Calculated properties

1. Cd2Al (P-62m, #189), on the lattice of Ag2Al: HSE (remark: doubtful: differences from other cells or methods may come from unequal k-meshes, smearings or other settings) density of states within about 0.2 eV of the Fermi level 0.305 states/eV per atom
2. GeSi3 (P-6m2): GGA-PBEsol volume 20.6 Å³ per atom
3. PdInSb (P3m1, #156): WC density of states within about 0.2 eV of the Fermi level 0.444 states/eV per atom, mean Fermi velocity 9.079 10⁵ m/s
4. In4NP2As (Pm, #6): r²SCAN density 5.405 g/cm³, mean distance to the nearest neighbour 2.378 Å, lattice constant a 6.612 Å, lattice constant b 4.029 Å, lattice constant c 7.038 Å, β of the conventional cell 90.38 °
5. HfTiZn (P4/nmm, #129): optB88-vdW (remark: doubtful: it includes the strain energy of another functional's geometry) formation energy -0.16 eV per atom
6. LaYS2 (R3m, #160): LDA (VWN) density of states within about 0.2 eV of the Fermi level 0.306 states/eV per atom, mean Fermi velocity 3.728 10⁵ m/s
7. Ge3S2Se (C2/c, #15): rev-vdW-DF2 volume 21.3 Å³ per atom
8. GaN, +1.5% shear strain between [0001] and [1-100]: GGA-PBEsol energy relative to the unstrained cell 0.732 meV/atom, shear stress 1.366 GPa